First-principles data

DFT (r2SCAN) gives Y3Ni4Ga4 [Immm] a density of 6.73 g/cm^3, an E_compound − E_competing phases of 44 meV per atom, a cohesion energy of 4.45 eV per atom and a density of states at the Fermi level of 0.60 per eV per atom.

DFT (r2SCAN) predicts that Ti3PtN [R-3c] has a ΔE_f of -1.36 eV per atom.

r2SCAN+rVV10 gives Bi4Te5Se [C2/m] (remark: without spin-orbit coupling) a calculated E_gap of 0.00 eV.

DFT (r2SCAN) predicts that OsGe [P213] has an a-axis lattice thermal conductivity at 300 K (r2SCAN, phonon BTE) of 9.03 W/(m·K), a component of the lattice thermal conductivity tensor along b at 300 K (DFT-r2SCAN, BTE) of 9.03 W/(m·K), a c-axis κ_lat at 300 K from first-principles Boltzmann transport (r²SCAN) of 9.03 W/(m·K), a thermal-conductivity-weighted median phonon mean free path at 300 K from r2SCAN BTE calculations of 43.3 nm, a r2SCAN-BTE orientationally averaged lattice thermal conductivity at 300 K in the isotopically pure limit of 9.18 W/(m·K) and a four-phonon contribution to the total scattering rate of heat-carrying phonons at 300 K (BTE, r2SCAN) of 4.6 %.

r2SCAN+rVV10 gives orthorhombic Ti3Sn a net magnetic moment μ of 0.00 μB per atom.

Boltzmann equation in r2SCAN+U gives CaTa4VO12 [P1] a relative coherence contribution to the lattice thermal conductivity at 300 K (r2SCAN+U) of 15.3 % and a mean fractional phonon linewidth ⟨Γ/ω⟩ at T = 300 K from r²SCAN+U of 2.9 %.

DFT (r2SCAN) predicts that intermetallic LaZnAl [C2/m] has a ρ(300 K) for 8 nm × 8 nm wire (r2SCAN, SOC-corrected where applicable) of 79.4 μΩ-cm, an electron momentum relaxation time at 300 K (Drude model) of 15.5 fs, a phonon-limited resistivity at 77 K from the Ziman formula (r2SCAN, including any spin-orbit correction) of 10.47 μΩ-cm, a plasma energy ħω_p (r2SCAN) of 2.31 eV, a temperature coefficient of the phonon-limited resistivity at 300 K (r2SCAN, with any spin-orbit correction) of 0.357 % per K and a maximum-to-minimum directional resistivity ratio from r2SCAN with any spin-orbit coupling correction of 1.57.

DFT (r2SCAN) predicts that Y2CSe [R-3m] has a compression modulus of 103 GPa.